copper tin tungsten selenide (Cu6SnWSe8) (space group F-43m, #216), substitutional Mg impurity at the Cu site (Mg_Cu) | r2SCAN with HSE06 band edges (remark: further charges may be stable) | charge-state transition level (+/0) referenced to the VBM: 0.85 eV | charge-state transition level (+/0) under the CBM: 0.21 eV